Calculated properties

Compound, Space group, Method, Remark, Formation energy per atom [eV per atom], experimental value
AlCuCo, F-43m, SevenNet-l3i5 (machine-learned potential), -, 0.09, -
Cs2CuNbSe4, Fddd, SevenNet-l3i5+D3(BJ) (machine-learned potential), -, -0.93, -
Sb2Se2Te, R3m, DFT (LDA), doubtful: it includes the strain energy of another functional's geometry, -0.21, -
BiSb3Se2TeS3, Cm, PET-OMAD-S+D3(BJ) (machine-learned potential), -, -0.28, -
H-phase AlTi2C, -, DFT-r2SCAN, doubtful: it includes the strain energy of another functional's geometry, -0.83, -
Sn2GeSi, P3m1, DFT-PBE, -, 0.19, -
GaAlPAs, I2_12_12_1, PET-MAD-S 1.6+D3(BJ) (machine-learned potential), -, -0.56, -
V3Nb2TaN6, P-6, DFT-PBEsol, -, -1.28, -
Ga3InCu4O8, P2/m, SevenNet-0 (machine-learned potential), -, -1.29, -
NbTi3, I4/mmm, DFT-PBEsol, -, 0.08, -
NbRuCoAl, P4mm, PW91, doubtful: it includes the strain energy of another functional's geometry, -0.42, -
MnP2GeSe6, C2, DFT (LDA), doubtful: it includes the strain energy of another functional's geometry, -0.12, -
A15 vanadium-gallium, -, DFT-r2SCAN, doubtful: it includes the strain energy of another functional's geometry, -0.23, -
B4C, Cm, LAK, doubtful: it includes the strain energy of another functional's geometry, -0.15, B4C (R-3m): formation enthalpy = -71.55 kJ/mol (298 K)
SnSi5C6, Cm, DFT-r2SCAN, -, -0.10, -
ScY2NaS4, C2/m, DFT-r2SCAN, doubtful: it includes the strain energy of another functional's geometry, -2.18, -